Relaxed structures from a DFT study of the Ga vacancy at the P core of the 30° Shockley partial in GaP (F-43m)

They can include metastable forms and reference structures, such as a clean host or a free molecule. Learned potentials proposed many of the starting structures, and made any amorphous part.

The defect in the dipole's cell (Ga287P288, charge -3), relaxed in r2SCAN:
575
Lattice="20.6184 -18.908 0.9328 19.5518 18.908 -0.8187 0 0 15.4207" pbc="T T T"
P 12.018 9.055 -0.354
Ga 27.633 9.862 -0.269
P 16.519 5.89 -0.184
Ga 25.437 6.687 -0.191
P 18.744 9.037 -0.153
P 25.421 9.043 -0.19
Ga 14.261 9.827 -0.227
P 14.295 12.196 -0.196
Ga 23.27 3.534 -0.093
P 23.218 5.894 -0.142
Ga 18.749 6.673 -0.146
Ga 20.975 9.826 -0.142
P 20.998 12.188 -0.099
Ga 16.54 12.974 -0.117
Ga 23.229 12.984 -0.119
P 16.612 15.335 -0.03
P 23.315 15.339 -0.012
Ga 18.862 16.134 0.004
P 12.286 -0.421 0.133
Ga 14.464 0.354 0.065
Ga 12.404 -2.791 0.21
Ga 25.817 -2.742 0.224
Ga 10.359 -5.945 0.395
P 30.428 -3.44 0.386
Ga 30.41 -5.828 0.476
P 8.117 -6.714 0.581
P 10.323 -3.687 0.551
Ga 6.009 -2.759 0.749
Ga 32.7 -2.697 0.83
P 6.226 -0.425 0.965
Ga 4.016 0.375 1.025
P 39.667 -0.406 1.083
Ga 37.464 0.397 1.131
P 32.876 -0.352 1.236
P 4.124 2.752 1.184
Ga 6.407 3.486 1.289
P 6.409 5.879 1.333
Ga 33.168 3.607 1.444
P 10.856 2.645 1.526
P 33.202 5.954 1.477
Ga 8.651 6.666 1.485
Ga 10.897 9.866 1.549
Ga 10.307 0.199 1.578
P 30.954 2.887 1.61
P 13.127 5.852 1.637
Ga 28.756 6.737 1.613
P 28.743 9.077 1.636
Ga 13.093 3.451 1.683
P 26.555 5.904 1.726
Ga 15.362 6.651 1.725
P 15.378 9.027 1.712
Ga 24.313 9.839 1.747
P 17.692 2.741 1.824
P 24.395 2.749 1.836
Ga 19.915 3.526 1.841
Ga 26.605 3.544 1.776
P 19.874 5.888 1.788
Ga 22.099 6.678 1.785
P 22.088 9.04 1.781
Ga 17.615 9.814 1.77
P 17.646 12.18 1.811
P 24.334 12.199 1.79
Ga 19.882 12.973 1.835
P 28.885 -0.385 1.88
Ga 24.517 0.39 1.931
P 19.946 15.334 1.922
Ga 22.185 16.139 1.918
P 15.583 -0.405 2.016
P 22.305 -0.402 1.963
Ga 17.791 0.382 1.976
P 18.026 -16.141 2.126
Ga 20.257 -15.35 2.1
P 20.218 -3.543 2.095
Ga 15.714 -2.76 2.112
Ga 22.439 -2.759 2.1
P 20.308 -12.985 2.167
Ga 15.866 -12.177 2.221
Ga 22.545 -12.203 2.182
P 15.866 -9.824 2.237
P 22.556 -9.837 2.2
Ga 24.793 -9.054 2.244
Ga 18.086 -9.04 2.197
P 18.059 -6.683 2.174
P 24.778 -6.688 2.213
Ga 13.584 -5.885 2.248
Ga 20.28 -5.901 2.162
P 13.515 -3.541 2.182
P 26.969 -3.529 2.192
Ga 29.203 -2.704 2.236
Ga 30.942 0.63 2.242
Ga 27.013 -5.892 2.282
P 29.282 -9.853 2.381
Ga 11.415 -9.049 2.361
P 11.386 -6.712 2.365
P 31.538 -6.657 2.438
Ga 7.022 -5.929 2.529
Ga 33.792 -5.906 2.652
P 7.031 -3.567 2.718
P 33.848 -3.543 2.739
Ga 36.118 -2.774 2.836
Ga 7.846 0.111 2.83
P 8.864 -2.365 2.867
P 2.793 -0.404 2.888
Ga 0.593 0.399 2.924
P 36.35 -0.415 3.038
Ga 34.156 0.365 3.132
P 7.523 2.638 3.21
P 34.255 2.755 3.327
Ga 9.743 3.447 3.416
P 9.779 5.849 3.441
Ga 32.096 6.731 3.423
Ga 29.884 3.699 3.549
P 29.857 6.02 3.541
Ga 12.005 6.662 3.539
P 12.018 9.05 3.502
Ga 14.257 9.828 3.626
Ga 27.63 9.826 3.586
P 14.277 2.704 3.657
P 27.722 2.761 3.696
Ga 16.515 3.497 3.722
P 16.501 5.869 3.667
P 23.219 5.889 3.709
Ga 18.734 6.658 3.706
Ga 25.437 6.683 3.66
P 18.734 9.024 3.699
P 25.412 9.036 3.664
Ga 20.964 9.817 3.711
P 14.286 12.199 3.66
Ga 16.53 12.974 3.739
Ga 23.215 12.981 3.732
P 11.999 -0.43 3.845
Ga 27.795 0.379 3.822
P 21.055 2.742 3.775
Ga 23.269 3.53 3.757
P 20.987 12.179 3.752
P 16.59 15.336 3.833
P 23.237 15.338 3.84
P 18.97 -0.404 3.888
P 25.597 -0.4 3.896
Ga 14.267 0.329 3.866
Ga 21.176 0.383 3.878
Ga 18.835 16.136 3.859
P 21.359 -16.138 4.02
Ga 23.612 -15.358 4.037
P 16.87 -3.548 4.032
P 23.58 -3.547 4.05
Ga 19.08 -2.761 4.009
Ga 16.914 -15.348 4.069
P 16.968 -12.984 4.131
P 23.659 -12.987 4.108
Ga 19.193 -12.197 4.1
P 19.202 -9.834 4.121
Ga 21.43 -9.05 4.122
P 21.408 -6.688 4.098
Ga 16.935 -5.901 4.101
Ga 23.639 -5.907 4.125
Ga 25.809 -2.751 4.085
Ga 12.321 -2.721 4.072
Ga 25.908 -12.21 4.172
P 25.922 -9.834 4.185
Ga 14.753 -9.04 4.174
P 14.724 -6.692 4.153
P 28.173 -6.658 4.236
P 30.443 -3.437 4.237
P 12.542 -9.838 4.257
Ga 28.164 -9.041 4.284
Ga 10.228 -5.885 4.27
Ga 30.415 -5.827 4.328
P 10.07 -3.49 4.36
P 8.053 -6.742 4.455
Ga 5.895 -2.726 4.629
Ga 32.737 -2.729 4.672
P 6.165 -0.381 4.66
Ga 31.009 0.626 4.724
Ga 3.96 0.393 4.815
P 39.608 -0.403 4.942
Ga 37.405 0.397 5.008
P 4.101 2.767 5.031
P 33.062 -0.408 5.079
Ga 6.381 3.523 5.068
P 6.398 5.902 5.177
Ga 33.188 3.61 5.277
P 33.21 5.956 5.328
Ga 8.648 6.662 5.33
P 30.989 2.871 5.426
Ga 10.895 9.864 5.402
P 10.916 2.652 5.457
P 13.137 5.867 5.499
Ga 28.753 6.737 5.495
P 28.741 9.075 5.504
Ga 13.148 3.484 5.562
Ga 26.597 3.547 5.612
P 19.869 5.881 5.639
P 26.55 5.906 5.581
Ga 15.374 6.657 5.581
Ga 22.094 6.665 5.636
P 15.379 9.029 5.565
P 22.072 9.023 5.635
Ga 17.616 9.812 5.624
Ga 24.295 9.807 5.603
P 24.286 12.158 5.649
P 29.059 -0.336 5.725
P 17.692 2.737 5.665
P 24.388 2.749 5.691
Ga 19.916 3.519 5.688
P 17.642 12.177 5.662
Ga 19.876 12.97 5.687
P 15.595 -0.408 5.762
P 22.286 -0.405 5.828
Ga 17.806 0.375 5.777
Ga 24.488 0.389 5.808
P 19.916 15.332 5.778
Ga 22.139 16.146 5.772
P 20.216 -3.545 5.949
Ga 15.707 -2.761 5.929
Ga 11.155 0.3 5.931
P 18.009 -16.141 5.983
Ga 20.242 -15.346 5.953
P 20.302 -12.982 6.021
Ga 22.539 -12.196 6.031
P 18.06 -6.686 6.03
Ga 20.28 -5.903 6.018
P 13.496 -3.57 5.978
P 26.992 -3.511 6.044
Ga 22.436 -2.761 5.956
Ga 15.873 -12.177 6.072
P 15.869 -9.824 6.093
P 22.555 -9.83 6.053
Ga 18.089 -9.042 6.052
Ga 24.794 -9.046 6.098
P 24.785 -6.678 6.068
Ga 13.596 -5.916 6.079
Ga 27.023 -5.879 6.136
Ga 29.233 -2.672 6.084
P 29.282 -9.857 6.236
Ga 11.413 -9.06 6.182
P 11.386 -6.713 6.162
P 31.534 -6.658 6.295
Ga 6.946 -5.962 6.402
Ga 9.127 -2.89 6.434
Ga 33.786 -5.906 6.517
P 6.921 -3.627 6.514
P 33.834 -3.541 6.618
Ga 36.1 -2.764 6.704
P 2.747 -0.396 6.702
Ga 7.046 0.378 6.704
Ga 0.56 0.403 6.759
P 36.281 -0.4 6.933
P 7.455 2.722 7.037
P 9.137 -0.597 7.067
Ga 34.07 0.421 7.051
P 34.242 2.785 7.191
Ga 9.754 3.441 7.311
P 9.762 5.841 7.297
Ga 32.091 6.73 7.273
Ga 29.892 3.592 7.385
P 29.874 5.948 7.389
Ga 12.001 6.659 7.398
P 12.013 9.046 7.357
Ga 27.622 9.834 7.444
P 14.353 2.735 7.523
P 27.704 2.777 7.543
P 16.523 5.892 7.524
Ga 25.434 6.674 7.518
P 25.41 9.028 7.52
Ga 14.258 9.822 7.482
P 14.289 12.191 7.514
Ga 27.87 0.424 7.618
P 21.052 2.74 7.63
Ga 16.572 3.529 7.58
Ga 23.269 3.529 7.613
P 23.214 5.887 7.565
Ga 18.752 6.67 7.562
P 18.737 9.032 7.556
Ga 20.965 9.816 7.568
P 20.971 12.175 7.61
Ga 16.533 12.97 7.593
Ga 23.194 12.965 7.59
P 18.94 -0.401 7.737
P 25.653 -0.387 7.725
Ga 14.595 0.38 7.722
Ga 21.153 0.38 7.735
P 16.593 15.332 7.685
P 23.207 15.321 7.68
Ga 18.834 16.135 7.723
P 12.442 -0.448 7.786
P 21.345 -16.135 7.872
Ga 16.912 -15.344 7.93
Ga 23.592 -15.342 7.88
P 16.853 -3.544 7.87
P 23.589 -3.538 7.901
Ga 19.07 -2.759 7.855
Ga 25.818 -2.741 7.932
P 16.967 -12.982 7.988
P 23.649 -12.977 7.962
Ga 19.192 -12.195 7.957
Ga 25.898 -12.206 8.023
P 19.205 -9.833 7.976
P 25.918 -9.831 8.041
Ga 14.747 -9.046 8.028
Ga 21.432 -9.047 7.977
P 14.715 -6.694 8.006
P 21.413 -6.685 7.952
Ga 16.929 -5.9 7.952
Ga 23.643 -5.9 7.978
Ga 12.479 -2.81 7.957
P 12.526 -9.825 8.109
Ga 28.162 -9.042 8.137
P 28.169 -6.659 8.092
P 30.43 -3.439 8.098
Ga 10.318 -6.055 8.154
Ga 30.411 -5.828 8.186
P 10.34 -3.748 8.198
P 8.07 -6.739 8.297
Ga 5.864 -2.788 8.456
Ga 32.704 -2.697 8.542
P 5.908 -0.413 8.588
Ga 3.764 0.419 8.681
P 39.634 -0.405 8.802
Ga 37.44 0.397 8.848
P 32.883 -0.352 8.949
P 4.063 2.775 8.885
Ga 6.344 3.534 8.949
P 6.387 5.906 9.035
Ga 33.171 3.601 9.151
P 33.205 5.948 9.181
Ga 8.643 6.663 9.191
P 9.213 -0.603 9.336
P 10.979 2.701 9.304
P 30.956 2.885 9.322
Ga 28.758 6.732 9.325
P 28.746 9.074 9.348
Ga 10.895 9.864 9.259
Ga 13.205 3.522 9.418
P 13.157 5.893 9.352
P 26.555 5.903 9.438
Ga 15.392 6.675 9.438
P 15.386 9.042 9.423
P 17.714 2.747 9.532
P 24.393 2.75 9.546
Ga 19.932 3.53 9.549
Ga 26.605 3.543 9.487
P 19.879 5.89 9.498
Ga 22.102 6.674 9.495
P 22.081 9.032 9.491
Ga 17.622 9.822 9.482
Ga 24.305 9.819 9.458
P 17.643 12.185 9.523
P 24.305 12.173 9.496
P 28.886 -0.384 9.591
Ga 11.313 0.371 9.647
Ga 24.513 0.391 9.641
Ga 19.877 12.973 9.55
P 19.927 15.333 9.64
Ga 22.159 16.134 9.64
P 15.656 -0.402 9.698
P 22.299 -0.4 9.672
Ga 17.852 0.388 9.673
P 18.013 -16.14 9.838
Ga 20.24 -15.343 9.81
P 20.219 -3.541 9.794
Ga 15.769 -2.762 9.815
Ga 22.44 -2.758 9.805
P 20.3 -12.98 9.879
Ga 15.87 -12.182 9.93
Ga 22.534 -12.195 9.892
P 15.87 -9.828 9.945
P 22.551 -9.83 9.912
Ga 18.089 -9.042 9.905
P 18.062 -6.684 9.879
P 24.775 -6.682 9.924
Ga 20.282 -5.9 9.87
P 13.575 -3.569 9.894
P 26.968 -3.526 9.902
Ga 29.203 -2.703 9.946
Ga 24.787 -9.047 9.955
Ga 13.614 -5.922 9.951
Ga 27.011 -5.888 9.991
Ga 30.946 0.627 9.954
P 29.279 -9.856 10.09
Ga 11.425 -9.077 10.074
P 11.411 -6.738 10.092
P 31.536 -6.659 10.149
Ga 9.21 -2.886 10.051
Ga 6.972 -5.949 10.247
P 6.986 -3.604 10.317
Ga 33.791 -5.907 10.365
Ga 7.227 0.38 10.388
P 33.847 -3.544 10.455
Ga 36.118 -2.774 10.558
P 2.731 -0.406 10.614
Ga 0.543 0.402 10.654
P 36.353 -0.415 10.767
Ga 34.158 0.365 10.853
P 7.508 2.713 10.864
P 34.255 2.756 11.042
P 9.773 5.85 11.146
Ga 32.102 6.716 11.13
Ga 9.796 3.45 11.175
P 12.018 9.053 11.213
Ga 29.884 3.697 11.26
P 29.859 6.018 11.253
Ga 12.011 6.668 11.256
Ga 14.261 9.832 11.34
Ga 27.641 9.848 11.297
P 14.349 2.745 11.387
P 27.721 2.761 11.408
Ga 16.575 3.53 11.441
P 16.526 5.894 11.381
P 23.224 5.895 11.421
Ga 18.755 6.675 11.419
Ga 25.443 6.69 11.372
P 18.745 9.038 11.411
P 25.422 9.045 11.374
Ga 20.975 9.825 11.424
P 14.288 12.203 11.373
Ga 23.225 12.979 11.446
Ga 27.792 0.379 11.533
P 21.06 2.747 11.49
Ga 23.274 3.534 11.47
P 20.995 12.186 11.463
Ga 16.534 12.977 11.456
P 23.286 15.338 11.528
P 12.293 -0.421 11.64
P 18.975 -0.398 11.614
P 25.593 -0.399 11.608
Ga 14.496 0.386 11.599
Ga 21.181 0.388 11.595
P 16.599 15.339 11.553
Ga 18.849 16.135 11.59
P 21.338 -16.136 11.732
P 16.901 -3.546 11.741
Ga 19.103 -2.756 11.717
Ga 16.913 -15.348 11.786
Ga 23.583 -15.343 11.751
P 16.967 -12.983 11.846
P 23.645 -12.978 11.822
Ga 19.192 -12.195 11.817
P 19.2 -9.832 11.835
Ga 21.429 -9.048 11.837
P 21.405 -6.686 11.811
Ga 16.948 -5.902 11.81
Ga 23.636 -5.904 11.837
P 23.575 -3.544 11.76
Ga 12.444 -2.781 11.816
Ga 25.805 -2.75 11.795
Ga 25.892 -12.2 11.886
P 25.917 -9.827 11.895
Ga 14.761 -9.048 11.885
P 14.74 -6.699 11.868
P 28.17 -6.653 11.943
P 30.442 -3.436 11.948
P 12.554 -9.858 11.966
Ga 28.16 -9.034 11.989
Ga 10.286 -5.888 12.014
Ga 30.414 -5.826 12.039
P 10.238 -3.521 12.045
P 8.08 -6.714 12.153
Ga 5.974 -2.777 12.306
Ga 32.736 -2.728 12.386
P 6.184 -0.413 12.383
Ga 31.008 0.625 12.437
Ga 3.964 0.388 12.497
P 39.626 -0.404 12.694
Ga 37.417 0.397 12.741
P 4.1 2.759 12.724
P 33.061 -0.408 12.795
Ga 6.365 3.521 12.799
P 6.399 5.9 12.875
Ga 33.188 3.61 12.991
P 33.21 5.955 13.044
Ga 8.644 6.683 13.035
P 30.989 2.871 13.138
Ga 10.896 9.869 13.114
P 10.953 2.704 13.168
P 13.154 5.892 13.21
Ga 28.753 6.746 13.204
P 28.748 9.083 13.212
Ga 13.179 3.516 13.28
Ga 26.597 3.55 13.324
P 26.552 5.91 13.294
Ga 15.389 6.675 13.294
Ga 22.103 6.677 13.349
P 15.39 9.043 13.277
P 22.086 9.036 13.346
Ga 17.627 9.824 13.337
Ga 24.31 9.827 13.315
P 29.057 -0.336 13.435
P 17.708 2.748 13.392
P 24.388 2.751 13.404
Ga 19.928 3.529 13.407
P 19.879 5.891 13.354
P 17.659 12.188 13.376
P 24.319 12.18 13.357
Ga 19.896 12.981 13.403
P 15.616 -0.401 13.55
P 22.283 -0.402 13.548
Ga 17.821 0.387 13.521
Ga 24.486 0.391 13.523
P 19.978 15.341 13.492
Ga 22.23 16.144 13.494
Ga 11.195 0.356 13.573
P 18.013 -16.14 13.701
Ga 20.246 -15.348 13.677
P 20.302 -12.983 13.739
P 18.059 -6.682 13.748
Ga 20.279 -5.9 13.733
P 13.583 -3.559 13.726
P 20.217 -3.541 13.668
Ga 15.764 -2.759 13.652
Ga 22.437 -2.759 13.671
Ga 15.872 -12.175 13.788
Ga 22.539 -12.199 13.756
P 15.868 -9.822 13.811
P 22.555 -9.832 13.769
Ga 18.088 -9.039 13.767
Ga 24.793 -9.049 13.815
P 24.783 -6.68 13.78
Ga 13.612 -5.906 13.791
Ga 27.021 -5.879 13.846
P 26.988 -3.511 13.754
Ga 29.229 -2.672 13.795
P 29.279 -9.843 13.937
Ga 11.43 -9.077 13.891
P 11.422 -6.748 13.877
P 31.535 -6.655 14.005
Ga 6.989 -5.933 14.114
Ga 9.266 -2.826 14.145
Ga 33.788 -5.904 14.229
P 7.032 -3.598 14.201
P 33.836 -3.539 14.33
Ga 36.103 -2.764 14.419
Ga 7.223 0.373 14.403
P 2.878 -0.398 14.455
Ga 0.652 0.392 14.491
P 9.309 -0.521 14.563
P 36.281 -0.4 14.652
P 7.474 2.736 14.732
Ga 34.07 0.423 14.767
P 34.243 2.788 14.907
Ga 9.75 3.497 15.018
P 9.757 5.884 14.986
Ga 32.09 6.734 14.989
Ga 29.891 3.596 15.095
P 29.873 5.951 15.099
Ga 12 6.669 15.11
P 14.332 2.723 15.239
Ga 27.869 0.425 15.328
P 21.053 2.744 15.348
P 27.704 2.777 15.253
Ga 16.548 3.523 15.297
P 25.654 -0.388 15.436
P 18.934 -0.398 15.476
Ga 21.148 0.384 15.458
P 21.374 -16.142 15.585
Ga 23.626 -15.366 15.611
Ga 16.914 -15.343 15.645
P 16.862 -3.538 15.609
P 23.587 -3.54 15.615
Ga 19.072 -2.756 15.581
P 16.967 -12.98 15.702
P 23.664 -12.995 15.677
Ga 19.192 -12.194 15.672
Ga 25.914 -12.226 15.747
P 19.204 -9.832 15.69
Ga 14.743 -9.034 15.744
Ga 21.432 -9.047 15.692
P 14.71 -6.682 15.733
P 21.412 -6.685 15.666
Ga 16.924 -5.894 15.671
Ga 23.643 -5.901 15.691
P 12.526 -9.825 15.829
P 25.924 -9.845 15.752
Ga 28.163 -9.043 15.849
P 28.168 -6.66 15.801
